According to HSE, a random mixed crystal of AgIn(Te1−xSex)2 (x = 0.9) [No. 122] has a calculated gap bowing of 0.40 eV.
At the HSE level, a random mixed crystal of CdxZn1−xGeAs2 (x = 0.875) [No. 122] shows a calculated gap bowing of 0.23 eV.
According to HSE, a random mixed crystal of CdxZn1−xGeAs2 (x = 0.25) [No. 122] has a calculated gap bowing of 0.25 eV.
At the HSE level, a random mixed crystal of LuHoGe2O7 [No. 92] (remark: 4f levels left out) shows a calculated gap bowing of 0.01 eV.
At the HSE level, a random mixed crystal of Bi3.571Sb0.429GeTe7 [No. 164] shows a calculated gap bowing of -0.01 eV.
At the HSE level, a random mixed crystal of Cu1.083Ag1.917AsS4 [No. 31] shows a calculated gap bowing of 0.53 eV.
At the HSE level, a random mixed crystal of (BixSb1−x)2Te3 (x = 0.3665) [No. 166] shows a calculated gap bowing of 0.11 eV.
According to HSE, a random mixed crystal of PbxCd1−xSe (x = 0.943) [No. 225] has a calculated gap bowing of -0.08 eV.
According to HSE, a random mixed crystal of CdGexSi1−xAs2 (x = 0.5) [No. 122] has a calculated gap bowing of 0.16 eV.
At the HSE level, a random mixed crystal of PbSe1−xSx (x = 0.756) [No. 225] shows a calculated gap bowing of -0.01 eV.